Q: What does r²SCAN give for a (001)-oriented C54 TiSi2 surface (film 17.0 angstroms in thickness)?
A: The work function is 3.62 eV.
Measurements on TiSi2 (Fddd) find a work function of 3.95 eV.

Task: estimate the PBE+D3(BJ) result for BiSbS3 in Cm.
Answer: unit cell dimension a 14.30 Å, cell parameter along the b axis 3.845 Å, lattice parameter c 8.824 Å, mass density 5.859 g cm⁻³, average nearest-neighbor distance 2.579 Å and angle β between the conventional lattice vectors a and c 94.16 degrees

Q: What does PBEsol give for a 2D form of Hf6Te5SeS6?
A: The electron affinity χ is 4.99 eV.

Q: What does TPSS give for a neutral Cr vacancy in TaMo2CrN4 in P-6m2 (periodic cell with 32 atoms)?
A: The electronic density of states near the Fermi level (within about 0.4 eV) is 0.382 states/eV per atom.

Task: estimate the LAK result for a neutral Sb-on-Al antisite (next to 1 As and 3 Sb) in ordered AlP0.375As0.25Sb0.375 in P3m1 (periodic cell with 48 atoms).
Answer: calculated maximum bandgap in the neighbourhood of the Fermi energy 0.911 eV and calculated highest occupied to lowest unoccupied eigenvalue gap 0.911 eV

Q: What does PW91 give for a (010)-oriented Al6P2As3Sb surface in Cm (film 6.1 angstroms in thickness)?
A: The ionization potential (IP) is 5.28 eV.

Task: estimate the RPBE result for Na2LaLuO4 in I-4m2.
Answer: vt (polycrystal) 2.830 km s⁻¹ and θD^el 378.8 K

Q: What does optB88-vdW give for ZrTiS2Se2 in Pm?
A: The atomic volume is 22.8 Å³ per atom.

Task: estimate the PET-OMat-S (machine-learned potential) result for ordered Hf0.75Zr0.25N in Pm-3m.
Answer: modulus of rigidity (Hill average) 133.8 GPa, Hill-averaged Young's modulus 340.9 GPa, max. Γ phonon freq. (computed cell) 497.1 cm^-1, mixing energy relative to HfN and ZrN in the Fm-3m structure 1.205 meV atom⁻¹, νH 0.274 and longitudinal wave speed cL in a polycrystal 5.976 km s⁻¹

Q: What does r²SCAN give for Co2Ni2SiGe in Pm?
A: The electronic density of states near the Fermi level (within about 0.4 eV) is 0.533 states/eV per atom, the spin polarization near the Fermi level is -30.23 % and the largest single-site spin moment (m_max) is 1.274 Bohr magnetons.

Q: What does SevenNet-0 (machine-learned potential) give for Pb2GeSi3C3Sn3 in Cm?
A: The atomic volume is 22.5 Å³ per atom.

Q: What does PBEsol give for a (10-10)-oriented GaN surface (film 5.5 angstroms in thickness)?
A: The ionization potential (IP) is 5.78 eV.
In the lab, GaN (P63mc) shows an ionisation energy of 7.5 eV (p-type; sum of electron affinity and band gap).

Q: What does PBE give for a neutral Se-on-Te antisite (next to 2 Bi and 1 Sc) in a sheet of BiScSeTe2 (20-atom cell)?
A: The calculated maximum bandgap in the neighbourhood of the Fermi energy is 0.716 eV and the calculated highest occupied to lowest unoccupied eigenvalue gap is 0.716 eV.

Q: What does PBEsol give for In2Al2BAs5 in Cm?
A: The minimum interatomic distance is 2.079 Å.

Task: estimate the SevenNet-0 (machine-learned potential) result for the (010) surface of Ba6SiGeI4 in Fdd2 (3.6 Å film).
Answer: specific surface energy 0.21 J m-2

Task: estimate the r²SCAN result for a neutral Al-on-Cu antisite in NiCuAl in Imm2 (27 atoms per supercell, pure elements as reference) (remark: doubtful: it includes the strain energy of another functional's geometry).
Answer: formation enthalpy -0.55 eV

Q: What does PBE0@PBE give for a (010)-oriented m-ZrO2 surface (film 10.4 angstroms in thickness)?
A: The ionization potential (IP) is 5.16 eV.

Q: What does PBE give for ordered AlP0.25As0.25Sb0.5 in R3m?
A: The bulk modulus B is 59 GPa.

Task: estimate the PBE result for a film with its surfaces parallel to the (111) planes of AuIn2 (thickness of about 11 Å, with substitution of the outermost In by Sn) (remark: doubtful).
Answer: electronic density of states near the Fermi level (within about 0.2 eV) 0.406 states/eV per atom

Q: What does RPBE give for substitutional Al on the Rh site (site 1 of 2) in Rh3IrO8 in C2/m (substituted fraction x = 1/6) (remark: doubtful: it includes the strain energy of another functional's geometry)?
A: The energy of substitution is -4.73 eV.

Task: estimate the r²SCAN result for Ge substituting for Si (next to 2 Si, 3 Ti and 4 Zr) in ZrTiSi2 in Pmn21 (1 in 16).
Answer: energy of substitution 0.32 eV

Q: What does LDA give for a (0001)-oriented Al2S3 surface in R-3c (film 5.4 angstroms in thickness) (remark: doubtful: it includes the strain energy of another functional's geometry)?
A: The specific surface energy is 0.63 J m-2.

Task: estimate the r²SCAN result for a neutral Cu-on-Au antisite in L12 Cu3Au (periodic cell with 32 atoms).
Answer: electronic density of states near the Fermi level (within about 0.4 eV) 0.288 states/eV per atom

Q: What does PBEsol give for AgGaSeS in I212121?
A: The average nearest-neighbor distance around Se (CN = 4) is 2.512 Å.

Task: estimate the PBEsol result for a neutral N vacancy (site 1 of 2) in Ta6CN2 in P312 (periodic cell with 27 atoms).
Answer: electronic density of states near the Fermi level (within about 0.4 eV) 0.445 states/eV per atom

Task: estimate the r²SCAN result for the (11-20) surface of BeZn2S2Se in P3m1 (7.5 Å film).
Answer: electron affinity χ 3.01 eV

Task: estimate the LDA result for MnFe2Co in P4mm (remark: doubtful: it includes the strain energy of another functional's geometry).
Answer: formation energy from the elements 0.04 eV atom⁻¹

Q: What does PBE+D3 give for a 2D form of BiSbSe2Te in R3m (2 monolayers)?
A: The electron affinity χ is 4.75 eV.

Task: estimate the PET-OMat-S (machine-learned potential) result for TiNiGe2 in Pmn21.
Answer: min. optical phonon freq. at Γ (imag. as negative) 61.72 cm^-1

Task: estimate the PBEsol result for Au6AsPS6 in R3.
Answer: harmonic mean of the directional hole effective masses 0.918 m₀, modulus of rigidity (Hill average) 10.52 GPa, Hill-averaged Young's modulus 28.72 GPa, max. Γ phonon freq. (computed cell) 410.3 cm^-1, mixing energy relative to Au3PS3 and Au3AsS3 in the R3c structure 0.769 meV atom⁻¹ and νH 0.365

Q: What does PBEsol give for a (001)-oriented rock-salt YN surface in Fm-3m (film 12.3 angstroms in thickness) (remark: doubtful: it includes the strain energy of another functional's geometry)?
A: The specific surface energy is 1.15 J m-2.

Q: What does WC give for a (0001)-oriented Ni2In3 surface in P-3m1 (film 21.1 angstroms in thickness) (remark: doubtful: it includes the strain energy of another functional's geometry)?
A: The specific surface energy is 1.20 J m-2.